Simulation summary

According to DD-PBE0 on HSE06 geometries, a Si-on-Hf substitution next to a Zr-on-Hf substitution in HfO2 (Pca2_1, orthorhombic) (charge +1, spin 1/2, about C1 symmetry, nucleus: O with 1 Zr at 2.00 Å and 2 Hf at 2.13 to 2.22 Å, 2.84 Å from the atom with the most spin) (remark: the electron may be partly the host's own) has a ¹⁷O isotropic hyperfine coupling constant of -4.68 MHz, a ¹⁷O dipolar hyperfine coupling T (A∥ = a_iso + 2T) of -4.44 MHz, a ¹⁷O quadrupole coupling constant of 1.65 MHz and an integrated spin magnetization in the atom's Voronoi volume of 0.024 electrons. According to r²SCAN on HSE06 geometries, Rh on Ga's site in β-Ga2O3 (C2/m) (charge +1, spin 1/2, on the Ga site with 6 O at a mean 2.00 Å, about Cs symmetry, nucleus: O with 3 Ga at 1.90 to 2.13 Å and 1 Rh at 1.98 Å, 1.98 Å from the atom with the most spin) (remark: in a test radical the isotropic part was over 25% off the all-electron value) has a ¹⁷O isotropic hyperfine coupling constant of -3.68 MHz and a ¹⁷O dipolar hyperfine coupling T (A∥ = a_iso + 2T) of -5.19 MHz. According to r²SCAN on HSE06 geometries, a Mg-on-Hf substitution next to a Sr-on-Hf substitution in ordered Hf0.5Zr0.5O2 (Pc, monoclinic) (polar orthorhombic phase, Hf and Zr in alternate (001) planes, charge -1, spin 1/2, about C1 symmetry, nucleus: O with 1 Hf at 2.09 Å, 2 Zr at 2.10 to 2.20 Å and 1 Mg at 2.31 Å, 2.85 Å from the atom with the most spin) (remark: this charge is never the stable one; in a test radical the isotropic part was over 25% off the all-electron value) has a ¹⁷O isotropic hyperfine coupling constant of -7.53 MHz and a ¹⁷O dipolar hyperfine coupling T (A∥ = a_iso + 2T) of -3.62 MHz. At the DD-PBE0 on HSE06 geometries level, Zn on Al's site next to a vacancy of Al in alpha-Al2O3 (R-3c) (charge -1, spin 3/2, about C1 symmetry, nucleus: O with 3 Al at 1.87 to 1.94 Å, with the most spin) (remark: the ground state is unsure) shows a ¹⁷O isotropic hyperfine coupling constant of -18.3 MHz, a ¹⁷O dipolar hyperfine coupling T (A∥ = a_iso + 2T) of -42.3 MHz, a ¹⁷O quadrupole coupling constant of -13.8 MHz and an integrated spin magnetization in the atom's Voronoi volume of 0.819 electrons. At the PBEsol on HSE06 geometries level, Ru on Zr's site in monoclinic ZrO2 (P21/c) (charge -3, spin 1/2, about C1 symmetry, nucleus: O with 2 Zr at 1.92 to 2.00 Å, 2.89 Å from the atom with the most spin) (remark: this charge is never the stable one) shows a ¹⁷O isotropic hyperfine coupling constant of -1.67 MHz, a ¹⁷O dipolar hyperfine coupling T (A∥ = a_iso + 2T) of -0.61 MHz and an integrated spin magnetization in the atom's Voronoi volume of 0.004 electrons. At the r²SCAN on HSE06 geometries level, a Sn-on-Si substitution next to interstitial Cu in low quartz (SiO2) (charge +2, spin 1/2, about C1 symmetry, nucleus: O with 2 Si at 1.62 to 1.65 Å, 2.58 Å from the atom with the most spin) (remark: in a test radical the isotropic part was over 25% off the all-electron value) shows a ¹⁷O isotropic hyperfine coupling constant of -10.6 MHz and a ¹⁷O dipolar hyperfine coupling T (A∥ = a_iso + 2T) of -3.10 MHz.